orthorhombic La2Y4Au4ZnAgIn6 (Imm2, #44)
functional: r2SCAN
ΔHf: -0.8 eV atom⁻¹

monoclinic Ba2YInAg2S2Se4 (C2/m, #12), -0.75% uniaxial strain parallel to [100]
functional: PBEsol
cell volume per atom: 24 Å^3/atom